Compound & Symmetry & Theory & Result \\
\hline
Ag2PbSeS & I4cm & r2SCAN+rVV10 & V/N 24.0 A^3/atom \\
CaCu2F8 & I422 & r2SCAN shifted to the HSE06 gap & n(0) 1.63; ε$_{∞}$ 2.66; 589 nm refractive index 1.67; long-wavelength birefringence 0.133; birefringence (λ = 589 nm) 0.149; Abbe number V$_{d}$ 22 \\
monoclinic intermetallic In$_{8}$Bi$_{3}$ & C2/m & r2SCAN+rVV10 & density of states at the Fermi level with spin-orbit coupling 0.47 per eV per atom \\
monoclinic intermetallic MnAu$_{3}$In & P2$_{1}$/m & r2SCAN & average volume of manganese atoms by Bader partitioning 11.8 Å^3; average volume of gold atoms by Bader partitioning 20.6 Å^3; average volume of indium atoms by Bader partitioning 15.8 Å^3 \\